First-principles data

gaseous Mo(C2Me2)(CO)4, name: (2-butyne)tetracarbonylmolybdenum by ωB97M-V without VV10//ωB97X-D3(BJ) (remark: not checked against measurements) → α_iso (static, electronic) 23.3 Å^3
gaseous Si(OMe)3(StBu), name: (tert-butanethiolato)trimethoxysilane by ωB97M-V without VV10//ωB97X-D3(BJ) (remark: not checked against measurements) → α_iso (static, electronic) 21.2 Å^3
gaseous Ir(hfac)(C2H4)2, name: bis(ethylene)(hexafluoroacetylacetonato)iridium by ωB97M-V without VV10//ωB97X-D3(BJ) (remark: not checked against measurements) → α_iso (static, electronic) 23.9 Å^3
gaseous MoCl2(PMe3)2, name: dichlorobis(trimethylphosphine)molybdenum by ωB97M-V without VV10//ωB97X-D3(BJ) (remark: not checked against measurements; a ground state's spin is unsure) → α_iso (static, electronic) 29.8 Å^3
gaseous ZrHCl2, name: dichlorohydridozirconium by ωB97M-V without VV10//ωB97X-D3(BJ) (remark: not checked against measurements) → α_iso (static, electronic) 11.5 Å^3
gaseous ReMe, name: methylrhenium by ωB97M-V without VV10//ωB97X-D3(BJ) (remark: not checked against measurements) → α_iso (static, electronic) 11.2 Å^3
gaseous SOCl2, name: thionyl chloride by ωB97M-V without VV10//ωB97X-D3(BJ) (remark: not checked against measurements) → α_iso (static, electronic) 8.51 Å^3
gaseous Mo(NtBu)H, name: (tert-butylimido)hydridomolybdenum by ωB97M-V without VV10//ωB97X-D3(BJ) (remark: not checked against measurements) → α_iso (static, electronic) 17.2 Å^3
gaseous HfCp2(OMe), name: bis(cyclopentadienyl)(methoxo)hafnium by ωB97M-V without VV10//ωB97X-D3(BJ) (remark: not checked against measurements) → α_iso (static, electronic) 23.7 Å^3
gaseous NiHI, name: hydridoiodonickel by ωB97M-V without VV10//ωB97X-D3(BJ) (remark: not checked against measurements) → α_iso (static, electronic) 10.0 Å^3
gaseous GaH2(OH2), name: aquadihydridogallium by ωB97M-V without VV10//ωB97X-D3(BJ) (remark: not checked against measurements) → α_iso (static, electronic) 7.52 Å^3
gaseous P(SH), name: (sulfanyl)phosphorus by ωB97M-V without VV10//ωB97X-D3(BJ) (remark: not checked against measurements; a ground state's spin is unsure) → α_iso (static, electronic) 7.36 Å^3
gaseous B(CF3)Cl2, name: dichloro(trifluoromethyl)borane by ωB97M-V without VV10//ωB97X-D3(BJ) (remark: not checked against measurements) → α_iso (static, electronic) 8.39 Å^3
gaseous Mo(CO)2(N2), name: dicarbonyl(dinitrogen)molybdenum by ωB97M-V without VV10//ωB97X-D3(BJ) (remark: not checked against measurements) → α_iso (static, electronic) 13.5 Å^3
gaseous RuH(CO)3, name: tricarbonylhydridoruthenium by ωB97M-V without VV10//ωB97X-D3(BJ) (remark: not checked against measurements) → α_iso (static, electronic) 12.6 Å^3
gaseous Ti(NCO)4, name: tetrakis(isocyanato)titanium by ωB97M-V without VV10//ωB97X-D3(BJ) (remark: not checked against measurements) → α_iso (static, electronic) 21.1 Å^3
gaseous SeI, name: selenium monoiodide by ωB97M-V without VV10//ωB97X-D3(BJ) (remark: not checked against measurements) → α_iso (static, electronic) 9.43 Å^3
gaseous MoO2H2, name: dihydridodioxomolybdenum by ωB97M-V without VV10//ωB97X-D3(BJ) (remark: not checked against measurements) → α_iso (static, electronic) 6.91 Å^3
gaseous VCp2, name: bis(cyclopentadienyl)vanadium by ωB97M-V without VV10//ωB97X-D3(BJ) (remark: not checked against measurements) → α_iso (static, electronic) 19.0 Å^3
gaseous ReCl5, name: rhenium pentachloride by ωB97M-V without VV10//ωB97X-D3(BJ) (remark: not checked against measurements) → α_iso (static, electronic) 17.8 Å^3
gaseous TeOBr2, name: dibromooxotellurium by ωB97M-V without VV10//ωB97X-D3(BJ) (remark: not checked against measurements) → α_iso (static, electronic) 13.1 Å^3
gaseous AsH(vinyl), name: hydrido(vinyl)arsenic by ωB97M-V without VV10//ωB97X-D3(BJ) (remark: not checked against measurements) → α_iso (static, electronic) 9.00 Å^3
gaseous OsOF4, name: tetrafluorooxoosmium by ωB97M-V without VV10//ωB97X-D3(BJ) (remark: not checked against measurements) → α_iso (static, electronic) 6.58 Å^3
gaseous Y(SH), name: (sulfanyl)yttrium by ωB97M-V without VV10//ωB97X-D3(BJ) (remark: not checked against measurements) → α_iso (static, electronic) 21.2 Å^3
gaseous LaCl2(OiPr), name: dichloro(isopropoxo)lanthanum by ωB97M-V without VV10//ωB97X-D3(BJ) (remark: not checked against measurements) → α_iso (static, electronic) 17.2 Å^3
gaseous SnCl2(OiPr), name: dichloro(isopropoxo)tin by ωB97M-V without VV10//ωB97X-D3(BJ) (remark: not checked against measurements) → α_iso (static, electronic) 17.0 Å^3
gaseous V(O)Me3, name: trimethyloxovanadium by ωB97M-V without VV10//ωB97X-D3(BJ) (remark: not checked against measurements) → α_iso (static, electronic) 12.4 Å^3
gaseous POBr, name: bromooxophosphorus by ωB97M-V without VV10//ωB97X-D3(BJ) (remark: not checked against measurements) → α_iso (static, electronic) 7.40 Å^3
gaseous TeO2F2, name: difluorodioxotellurium by ωB97M-V without VV10//ωB97X-D3(BJ) (remark: not checked against measurements) → α_iso (static, electronic) 6.46 Å^3
gaseous RhOBr, name: bromooxorhodium by ωB97M-V without VV10//ωB97X-D3(BJ) (remark: not checked against measurements) → α_iso (static, electronic) 9.18 Å^3
gaseous TiCl3(NC4H8), name: trichloro(pyrrolidino)titanium by ωB97M-V without VV10//ωB97X-D3(BJ) (remark: not checked against measurements) → α_iso (static, electronic) 20.1 Å^3
gaseous GaClBr, name: bromochlorogallium by ωB97M-V without VV10//ωB97X-D3(BJ) (remark: not checked against measurements) → α_iso (static, electronic) 10.3 Å^3